crystal, symmetry, case, functional, remark, volume [Å³/atom]
niobium phosphide, I41md, -1.5% biaxial strain in the (110) plane, PET-MAD-S 1.6 (machine-learned potential), -, 15.6
CdMnSe2, P3m1, -, DFT (PBEsol), not the ground state, 26.4